DFT results

compound; space group; theory; remark; lowest ω_opt(Γ) (< 0 if imaginary) [cm-1]
Hg3SSeTe; P3m1; PET-OMat-S+D3(BJ) (machine-learned potential); -; 11.10
AlIn3Sb3As; R3m, rhombohedral; PBE; -; 39.88
SnC7; P-43m, cubic; PET-OMAD-S (machine-learned potential); -; 311.3
CdAl; R-3m; PET-MAD-S 1.6 (machine-learned potential); doubtful: it relaxed to a cell whose proportions differ from the given one's by over 8%; 88.76